DFT results

Compound, Symmetry, Functional, Result
monoclinic RbPd(SO₄)₂, C2/m, DFT (r2SCAN), convex hull distance ΔE_hull 0.0 meV atom⁻¹; cohesive energy 4.17 eV/atom; D_calc 3.57 g/cm3
monoclinic GaWMoO₆, Pc, r2SCAN+U, energy offset ΔE to the next same-spin valence band 0.15 eV
hexagonal Sc₆NiSb₂, P6̄2m, DFT (r2SCAN), magnitude of CQ(Sb) 23.4 MHz; highest NQR transition frequency for Sb 7.01 MHz
V3WRu2, Cmmm, DFT (r2SCAN), N(EF) with SOC 0.84 per eV per atom; E_coh (SOC) 5.89 eV/atom
tetragonal LaNiPdSb₂, P4/nmm, DFT (r2SCAN), resistivity–mean free path product along the worst axis 38.9 ×10⁻¹⁶ Ω m²
Cs2Mo15S19, R-3c, DFT (r2SCAN), total magnetic moment per atom 0.00 μB per atom
trigonal ScPd₂AuZn₂, P3̄m1, DFT (r2SCAN), G 27.6 GPa; E-modulus 77.4 GPa; Poisson's ratio 0.40; D_calc 10.3 g/cm3; K 134 GPa; universal anisotropy index (5G_V/GR + KV/KR − 6) 6.0
trigonal MgCdSnF₆, P312, DFT (r2SCAN), atomic volume 14.8 Å³/atom